Q: What does LAK on r2SCAN geometries give for an O atom (bonded to 1 Ga and 2 Zn; 3.87 Å from the defect) at interstitial H (charge -1; as a hydroxyl; nearest metals Ga at 2.4 Å, Zn at 2.5 Å, Zn at 2.5 Å, Ga at 2.8 Å and Ga at 3.0 Å) in amorphous Ga-Zn oxide (Ga:Zn = 1:1) (remark: such values missed their lab check; a learned potential made the glass; metals trap two of the electrons)?
A: The quadrupole coupling C_Q of ¹⁷O is 4.91 MHz.

Q: What does LAK on r2SCAN geometries give for an O atom (bonded to 3 Ga; 3.82 Å from the defect) at interstitial H (charge -1; as a hydroxyl; nearest metals Ga at 2.5 Å, Ga at 2.6 Å, Ga at 3.1 Å, Ga at 3.1 Å and Ga at 3.2 Å) in a-Ga2O3 (remark: such values missed their lab check; a learned potential made the glass; metals trap two of the electrons; includes a lasting rearrangement of the glass)?
A: The quadrupole coupling C_Q of ¹⁷O is 5.76 MHz.

Task: estimate the HSE06 on r2SCAN geometries result for an O atom (bonded to 2 Ga and 1 Zn at 1.85 to 1.98 Å) in amorphous Ga-Zn oxide (Ga:Zn = 2:1) (defect-free, quenched sample 6) (remark: such values missed their lab check; a learned potential made the glass; the sign means little, as η is near 1).
Answer: quadrupole coupling C_Q of ¹⁷O -5.48 MHz

Task: estimate the DFT (r2SCAN) result for an O atom (bonded to 4 In; 3.98 Å from the defect) at interstitial H (charge -1; as a hydroxyl; nearest metals In at 2.5 Å, In at 2.7 Å, In at 2.7 Å, In at 2.7 Å and In at 2.8 Å) in non-crystalline In-Ga oxide of metal composition In:Ga = 2:1 (remark: such values missed their lab check; a learned potential made the glass; metals trap two of the electrons, and in HSE06 such forms are almost never as stable as charge +1; includes a lasting rearrangement of the glass).
Answer: quadrupole coupling C_Q of ¹⁷O 2.13 MHz and field-gradient asymmetry η 0.85

Q: What does HSE06 on r2SCAN geometries give for an O atom (bonded to 1 In and 4 Zn at 1.96 to 2.31 Å) in amorphous In-Ga-Zn oxide (In:Ga:Zn = 2:1:3) (defect-free, quenched sample 6) (remark: such values missed their lab check; a learned potential made the glass; the sign means little, as η is near 1)?
A: The quadrupole coupling C_Q of ¹⁷O is -1.51 MHz.

Q: What does DFT (r2SCAN) give for an O atom (bonded to 1 In and 3 Ga; 3.92 Å from the defect) at an O vacancy holding one H (charge -1; as H on metal; the missing O was bonded to 1 In and 2 Ga; nearest metals Ga at 1.7 Å, In at 1.9 Å, Ga at 2.1 Å, Ga at 3.1 Å and Ga at 3.6 Å) in non-crystalline In-Ga oxide of metal composition In:Ga = 1:5 (remark: such values missed their lab check; a learned potential made the glass; metals trap two of the electrons, and in HSE06 such forms are almost never as stable as charge +1)?
A: The quadrupole coupling C_Q of ¹⁷O is -2.30 MHz and the field-gradient asymmetry η is 0.17.

Task: estimate the HSE06 on r2SCAN geometries result for an O atom (bonded to 3 In and 1 Zn at 2.06 to 2.18 Å) in non-crystalline In-Zn oxide of metal composition In:Zn = 2:1 (defect-free, melt-quenched sample 5) (remark: such values missed their lab check; a learned potential made the glass).
Answer: quadrupole coupling C_Q of ¹⁷O -3.02 MHz

Task: estimate the HSE06 on r2SCAN geometries result for an O atom (bonded to 2 In and 2 Zn at 1.96 to 2.23 Å) in amorphous In-Zn oxide (In:Zn = 1:1) (defect-free, quenched sample 7) (remark: such values missed their lab check; a learned potential made the glass).
Answer: quadrupole coupling C_Q of ¹⁷O 5.02 MHz